Formula	Symmetry	Functional	Result
Ag<sub>4</sub>Mg<sub>2</sub>Sr<sub>3</sub>	C2/m	r2SCAN	46 component of the elastic stiffness tensor in Voigt notation -2.0 GPa
brannerite-type MgO<sub>6</sub>V<sub>2</sub>	-	r2SCAN	44 component of the elastic stiffness tensor in Voigt notation 59.6 GPa; 55 component of the elastic stiffness tensor in Voigt notation 50.5 GPa; 66 component of the elastic stiffness tensor in Voigt notation 55.8 GPa; 15 component of the elastic stiffness tensor in Voigt notation -13.9 GPa; 25 component of the elastic stiffness tensor in Voigt notation -41.4 GPa; 35 component of the elastic stiffness tensor in Voigt notation -49.1 GPa
Cr<sub>4</sub>MoTi	F-43m	r2SCAN	11 component of the elastic stiffness tensor in Voigt notation 321 GPa; 12 component of the elastic stiffness tensor in Voigt notation 206 GPa; 44 component of the elastic stiffness tensor in Voigt notation 85.5 GPa
W2O2(PO4)(P2O7)	P-1	r2SCAN+U	24 component of the elastic stiffness tensor in Voigt notation 9.3 GPa; 25 component of the elastic stiffness tensor in Voigt notation 0.2 GPa; 26 component of the elastic stiffness tensor in Voigt notation 1.6 GPa; 34 component of the elastic stiffness tensor in Voigt notation 6.9 GPa; 35 component of the elastic stiffness tensor in Voigt notation 11.6 GPa; 36 component of the elastic stiffness tensor in Voigt notation -11.9 GPa
NbRu<sub>5</sub>	Cmmm	r2SCAN	44 component of the elastic stiffness tensor in Voigt notation 173 GPa; 55 component of the elastic stiffness tensor in Voigt notation 178 GPa; 66 component of the elastic stiffness tensor in Voigt notation 165 GPa
Ge<sub>2</sub>IrSiSr	I4mm	r2SCAN	11 component of the elastic stiffness tensor in Voigt notation 162 GPa; 12 component of the elastic stiffness tensor in Voigt notation 57.8 GPa; 13 component of the elastic stiffness tensor in Voigt notation 66.1 GPa; 33 component of the elastic stiffness tensor in Voigt notation 178 GPa; 44 component of the elastic stiffness tensor in Voigt notation 50.5 GPa; 66 component of the elastic stiffness tensor in Voigt notation 46.4 GPa
AgBTi	P-3m1	r2SCAN	11 component of the elastic stiffness tensor in Voigt notation 310 GPa; 12 component of the elastic stiffness tensor in Voigt notation 55.6 GPa; 13 component of the elastic stiffness tensor in Voigt notation 79.5 GPa; 33 component of the elastic stiffness tensor in Voigt notation 213 GPa; 44 component of the elastic stiffness tensor in Voigt notation 53.5 GPa; 14 component of the elastic stiffness tensor in Voigt notation -21.5 GPa
Mn3Al2Ge	Cmmm	r2SCAN	11 component of the elastic stiffness tensor in Voigt notation 206 GPa; 12 component of the elastic stiffness tensor in Voigt notation 54.6 GPa; 13 component of the elastic stiffness tensor in Voigt notation 65.0 GPa; 22 component of the elastic stiffness tensor in Voigt notation 211 GPa; 23 component of the elastic stiffness tensor in Voigt notation 63.5 GPa; 33 component of the elastic stiffness tensor in Voigt notation 156 GPa
F<sub>5</sub>GaIn<sub>2</sub>	C2/c	r2SCAN+rVV10	11 component of the elastic stiffness tensor in Voigt notation 22.7 GPa; 12 component of the elastic stiffness tensor in Voigt notation 14.2 GPa; 13 component of the elastic stiffness tensor in Voigt notation 24.1 GPa; 22 component of the elastic stiffness tensor in Voigt notation 38.7 GPa; 23 component of the elastic stiffness tensor in Voigt notation 7.2 GPa; 33 component of the elastic stiffness tensor in Voigt notation 47.7 GPa
Mn3OF5	C2/m	r2SCAN+U	44 component of the elastic stiffness tensor in Voigt notation 26.9 GPa; 55 component of the elastic stiffness tensor in Voigt notation 66.9 GPa; 66 component of the elastic stiffness tensor in Voigt notation 18.2 GPa; 15 component of the elastic stiffness tensor in Voigt notation -8.6 GPa; 25 component of the elastic stiffness tensor in Voigt notation 30.8 GPa; 35 component of the elastic stiffness tensor in Voigt notation -8.4 GPa
Hf<sub>6</sub>N	P-31c	r2SCAN	11 component of the elastic stiffness tensor in Voigt notation 218 GPa; 12 component of the elastic stiffness tensor in Voigt notation 104 GPa; 13 component of the elastic stiffness tensor in Voigt notation 76.8 GPa; 33 component of the elastic stiffness tensor in Voigt notation 248 GPa; 44 component of the elastic stiffness tensor in Voigt notation 83.0 GPa; 15 component of the elastic stiffness tensor in Voigt notation -5.2 GPa
AlSiTe<sub>3</sub>	P-31m	r2SCAN+rVV10	11 component of the elastic stiffness tensor in Voigt notation 104 GPa; 12 component of the elastic stiffness tensor in Voigt notation 28.1 GPa; 13 component of the elastic stiffness tensor in Voigt notation 8.0 GPa; 33 component of the elastic stiffness tensor in Voigt notation 29.0 GPa; 44 component of the elastic stiffness tensor in Voigt notation 7.5 GPa; 15 component of the elastic stiffness tensor in Voigt notation 1.9 GPa
In<sub>2</sub>Sr<sub>3</sub>Zn<sub>4</sub>	C2/m	r2SCAN	11 component of the elastic stiffness tensor in Voigt notation 64.6 GPa; 12 component of the elastic stiffness tensor in Voigt notation 32.8 GPa; 13 component of the elastic stiffness tensor in Voigt notation 24.8 GPa; 22 component of the elastic stiffness tensor in Voigt notation 79.3 GPa; 23 component of the elastic stiffness tensor in Voigt notation 21.5 GPa; 33 component of the elastic stiffness tensor in Voigt notation 63.9 GPa
BaCuO<sub>4</sub>	P-1	r2SCAN	24 component of the elastic stiffness tensor in Voigt notation -3.7 GPa; 25 component of the elastic stiffness tensor in Voigt notation 0.4 GPa; 26 component of the elastic stiffness tensor in Voigt notation 13.2 GPa; 34 component of the elastic stiffness tensor in Voigt notation -13.1 GPa; 35 component of the elastic stiffness tensor in Voigt notation 4.2 GPa; 36 component of the elastic stiffness tensor in Voigt notation -14.3 GPa
IrNb<sub>9</sub>S<sub>20</sub>	P-1	r2SCAN+rVV10	24 component of the elastic stiffness tensor in Voigt notation 30.3 GPa; 25 component of the elastic stiffness tensor in Voigt notation 1.7 GPa; 26 component of the elastic stiffness tensor in Voigt notation 1.8 GPa; 34 component of the elastic stiffness tensor in Voigt notation 25.7 GPa; 35 component of the elastic stiffness tensor in Voigt notation 0.9 GPa; 36 component of the elastic stiffness tensor in Voigt notation 0.5 GPa
InRu<sub>2</sub>Zr<sub>3</sub>	P4/mmm	r2SCAN	11 component of the elastic stiffness tensor in Voigt notation 282 GPa; 12 component of the elastic stiffness tensor in Voigt notation 65.2 GPa; 13 component of the elastic stiffness tensor in Voigt notation 107 GPa; 33 component of the elastic stiffness tensor in Voigt notation 148 GPa; 44 component of the elastic stiffness tensor in Voigt notation 68.3 GPa; 66 component of the elastic stiffness tensor in Voigt notation 60.0 GPa